DFT results

Q: What does r2SCAN+rVV10 give for Cs2SnTe4 (C2/m)?
A: The net magnetic moment μ is 0.0 μB per atom.